1. indium phosphide (InP) in F-43m, #216, C on In's site at the antiphase boundary on (110), after sliding sideways from the ideal structure, charge +1: r²SCAN (remark: not checked against measurements; the reference site may not be converged) E_seg at the site nearest the fault plane, negative for binding -0.975 eV
2. gas-phase dissociation Ta(NtBu)(NMe2)⁻ → Ta(NtBu)⁻ + NMe2: ωB97M-V//ωB97X-D3(BJ) (remark: not checked against measurements) dissociation energy at 0 K 3.92 eV
3. Si–Si bond oxidation in SiH2(OH)-SiH3 (Si cluster model) by aqueous HO2⁻, 3 further explicit waters, etchant at 1 mol/L, multistep oxidation: LC-ωPBE-D3(BJ)/SMD//B3LYP-D4 (remark: this method missed its lab check) Gibbs free energy of association of the separated reactants into the reactant complex at 25 °C -10.0 kJ mol⁻¹, Gibbs free energy change at 25 °C from the separated reactants to transition state 1 (Si-O bond-forming step) 21.8 kJ mol⁻¹, Gibbs free energy change for forming the intermediate adduct from the separated reactants at 25 °C 0.3 kJ mol⁻¹, Gibbs energy at 25 °C of the second activated complex (formation of Si–O, scission of Si–Si and O–O, transfer of hydrogen) taking the separated reactants as zero 41.8 kJ mol⁻¹, Gibbs energy ΔG of the post-reactive complex relative to the reactants at infinite separation (25 °C) -530.3 kJ mol⁻¹
4. ruthenium (Ru) in P6_3/mmc, #194, triangular 6-atom Ru island on the (0001) surface, unreconstructed, one layer high on the crystal's own sites, 6×6 cell, bounded by A steps (square microfacets): PBEsol vacuum work function 4.78 eV
5. a-Al2O3 with an OH site density of 7.2 sites/nm², Mo(CO)6 adsorbed on a full inhibitor layer of acetylacetone (enol) (bound by Hacac + OH* → C5H7O2* + H2O; 3.6 per nm²), less one molecule per cell,, 1.11 nm² cell: rev-vdW-DF2//r²SCAN+rVV10 (remark: not checked against measurements; one patch of a glass that a learned potential made; the slab has a lower form) adsorption energy for molecular (undissociated) adsorption, negative if favourable -0.38 eV
6. V_OH defect (one H inside an O vacancy) in amorphous InGaZnO4, mean over 6 sites with 1 In + 1 Ga + 1 Zn around the site: HSE06 (remark: a learned potential made the glass; not checked against measurements; the RPA puts such levels lower in energy; leaves out sites that trap nothing; some of its traps are shallow in r2SCAN, and may ionise in a larger cell) (+1/-1) charge transition level below the conduction band minimum, after any downhill hop in each charge state -0.78 eV
7. gas-phase reaction Fe(CO)4(N2) → Fe(CO)4 + N2: ωB97M(2)//PBE0-D3(BJ) (remark: this method missed its lab check; far from the other functionals; a ground state's spin is unsure) DH_298 (bond dissociation enthalpy) 133.2 kJ mol⁻¹
8. Ta_W in free-standing monolayer 2H-WTe2: rev-vdW-DF2 (remark: such values missed their lab check) ε(-/0) − Ev 0.35 eV, Ec − ε(-/0) 0.74 eV, CTL (0/-1) w.r.t. vacuum -4.54 eV